According to r²SCAN, BaRu2O6 (space group Pbam) (remark: has imaginary modes) has a largest imaginary phonon frequency of -42 1/cm, an ω_max of 780 1/cm and a highest LO phonon frequency at Γ of 718 1/cm.
According to r2SCAN+U, TaVF6 (space group R-3m) (remark: has imaginary modes) has a largest imaginary phonon frequency of -30 1/cm and an ω_max of 662 1/cm.
According to r²SCAN, In3TaO7 (space group P-1) (remark: has imaginary modes) has a largest imaginary phonon frequency of -101 1/cm and an ω_max of 919 1/cm.
At the r2SCAN+rVV10 level, ZrGe2F8 (space group C2/m) (remark: has imaginary modes) shows a largest imaginary phonon frequency of -68 1/cm, an ω_max of 631 1/cm and a highest LO phonon frequency at Γ of 631 1/cm.
According to r²SCAN, CsBaVO4 (space group Pnma) (remark: has imaginary modes) has a largest imaginary phonon frequency of -39 1/cm, an ω_max of 895 1/cm and a highest LO phonon frequency at Γ of 895 1/cm.
According to r²SCAN, YAgMgF6 (space group P42nm) (remark: has imaginary modes) has a largest imaginary phonon frequency of -11 1/cm, an ω_max of 545 1/cm and a highest LO phonon frequency at Γ of 545 1/cm.
At the r²SCAN level, Tb2O2Te (terbium oxytelluride) (space group I4/mmm) (remark: has imaginary modes) shows a largest imaginary phonon frequency of -24 1/cm, an ω_max of 596 1/cm and a highest LO phonon frequency at Γ of 556 1/cm.
According to r²SCAN, Sr3WN4 (space group Pmn21) (remark: has imaginary modes) has a largest imaginary phonon frequency of -22 1/cm, an ω_max of 891 1/cm and a highest LO phonon frequency at Γ of 886 1/cm.